| formula | space group | system | theory | result |
|---|---|---|---|---|
| monoclinic Au3Sn2Bi2 | C2/m | - | r2SCAN+rVV10 | density of states within about 0.4 eV of the Fermi level 0.374 states/eV per atom |
| Zr3AlC2 MAX phase | - | Ru_Al defect, 1/6 substitution | DFT (PBEsol) | density of states within about 0.4 eV of the Fermi level 0.373 states/eV per atom |
| tetragonal Mg5PdAl | P4/mmm | - | mBEEF | density of states within about 0.4 eV of the Fermi level 0.344 states/eV per atom |
| Ba3In3Ga2 | P63/mmc | - | vdW-DF | density of states within about 0.4 eV of the Fermi level 0.533 states/eV per atom |
| trigonal Zr3TiSeTe7 | P3m1 | neutral V_Zr defect (site 3 of 3), 36-atom host supercell | DFT-LDA | density of states within about 0.4 eV of the Fermi level 0.512 states/eV per atom |
| tetragonal PdPtGe | P4/nmm | - | DFT (PBEsol) | density of states within about 0.4 eV of the Fermi level 0.183 states/eV per atom; shear modulus (Hill average) 31.04 GPa; Young's modulus (Hill average) 88.21 GPa; elastic constant C11 232.6 GPa; elastic constant C12 166.3 GPa; elastic constant C13 138.4 GPa |
| tetragonal ScPd2Ni | P4/mmm | neutral Pd_Sc defect, 32-atom host supercell | DFT (r2SCAN) | density of states within about 0.4 eV of the Fermi level 0.731 states/eV per atom; spin polarisation near the Fermi level -44.73 %; largest spin moment on one atom 0.541 μB |
| triclinic Zn2Ga2Al3 | P-1 | - | DFT (r2SCAN) | density of states within about 0.4 eV of the Fermi level 0.345 states/eV per atom |
| tetragonal Hf5BN4 | I4/m | Se_N defect, 1/12 substitution | r2SCAN+D3(BJ) | density of states within about 0.4 eV of the Fermi level 0.252 states/eV per atom |
| monoclinic Nb2W2S3Se5 | Pm | P_Se defect (site 1 of 5), 1/10 substitution | HISS | density of states within about 0.4 eV of the Fermi level 0.285 states/eV per atom |
| tetragonal Ag5InSn | P4/mmm | - | DFT (r2SCAN) | density of states within about 0.4 eV of the Fermi level 0.360 states/eV per atom |
| infinite-layer SrCuO2 | P4/mmm | Na_Sr defect, 1/8 substitution | DFT (r2SCAN) | density of states within about 0.4 eV of the Fermi level 0.218 states/eV per atom |
| HfPo | P63/mmc | (11-20) surface, 5.6 Å film | DFT (PBEsol) | density of states within about 0.4 eV of the Fermi level 0.726 states/eV per atom |
| rutile-type ruthenium dioxide | - | Sr_Ru defect, 1/8 substitution | r2SCAN-L | density of states within about 0.4 eV of the Fermi level 0.599 states/eV per atom |
| InAlAs2 | Amm2 | neutral As vacancy (next to 3 Al, 1 As and 1 In), 48-atom cell | hybrid DFT (HSE06) | density of states within about 0.4 eV of the Fermi level 0.253 states/eV per atom |
| RuPt2Ni2Al5 | P4mm | Sn substituting for Al (site 2 of 5), 4% Sn | AM05 | density of states within about 0.4 eV of the Fermi level 0.379 states/eV per atom |
| SrAuZn3 | I4mm | - | hybrid DFT (HSE06) | density of states within about 0.4 eV of the Fermi level 0.434 states/eV per atom |
| tetragonal FeAlGe | P4_2/mmc | Ga_Al defect, 12.5% Ga doping | TM | density of states within about 0.4 eV of the Fermi level 0.666 states/eV per atom |
| trigonal TiPt4Se5Te5 | P3m1 | neutral V_Te defect (site 3 of 5), 45-atom host supercell | rVV10 | density of states within about 0.4 eV of the Fermi level 0.456 states/eV per atom; spin polarisation near the Fermi level 7.81 %; largest spin moment on one atom 0.169 μB |
| rhombohedral Mg2Ta2Ir3 | R-3m | neutral Ta_Mg defect, 28-atom host supercell | DFT (r2SCAN) | density of states within about 0.4 eV of the Fermi level 0.356 states/eV per atom |
| 1T-vanadium disulfide | P-3m1 | - | DFT-LDA | density of states within about 0.4 eV of the Fermi level 0.646 states/eV per atom; spin polarisation near the Fermi level 4.91 %; largest spin moment on one atom 0.481 μB |
| orthorhombic Zr4VC2N3 | Imm2 | neutral Vac_N defect (site 1 of 3), 30-atom host supercell | DFT (PBEsol) | density of states within about 0.4 eV of the Fermi level 0.377 states/eV per atom |
| tetragonal FePt6Cu | P4/mmm | Zn_Fe defect, 1/4 substitution | DFT (PBEsol) | density of states within about 0.4 eV of the Fermi level 0.854 states/eV per atom; spin polarisation near the Fermi level -6.40 %; net spin moment of the cell 12.09 μB; largest spin moment on one atom 3.226 μB |
| rhombohedral ordered AlP0.5As0.5 | R-3m | - | DFT (r2SCAN) | density of states within about 0.4 eV of the Fermi level 0.279 states/eV per atom |
| rhombohedral Ti5Ru2C3 | R-3m | neutral V_Ti defect (site 1 of 3), 40-atom host supercell | DFT (PBEsol) | density of states within about 0.4 eV of the Fermi level 0.562 states/eV per atom |
| rhombohedral Ti2Fe3Ge2 | R3m | neutral V_Ge defect (11-fold site), 28-atom host supercell | DFT (PBEsol) | density of states within about 0.4 eV of the Fermi level 0.933 states/eV per atom; spin polarisation near the Fermi level -27.67 %; net spin moment of the cell 5.907 μB; largest spin moment on one atom 1.555 μB |
| BaPtZn3 | I4mm | neutral Pt vacancy, 25-atom cell | DFT (PBEsol) | density of states within about 0.4 eV of the Fermi level 0.508 states/eV per atom |
| cubic Ti3Sn | Pm-3m | Li_Sn defect, 1/8 substitution | hybrid DFT (HSE06) | density of states within about 0.4 eV of the Fermi level 0.896 states/eV per atom |
| Mg3In | P63/mmc | Ge substituting for In, 1 in 12 | rVV10 | density of states within about 0.4 eV of the Fermi level 0.437 states/eV per atom |
| tetragonal FeRhNi2 | P4/mmm | - | HSE12s | density of states within about 0.4 eV of the Fermi level 0.279 states/eV per atom; spin polarisation near the Fermi level -44.81 %; largest spin moment on one atom 3.679 μB |
| orthorhombic Y5Ir2Ga | Fmmm | Zn_Ga defect, 1/4 substitution | DFT (r2SCAN) | density of states within about 0.4 eV of the Fermi level 0.864 states/eV per atom |
| orthorhombic ordered CoGe1.5Si0.5 | Aem2 | - | TASK | density of states within about 0.4 eV of the Fermi level 0.328 states/eV per atom |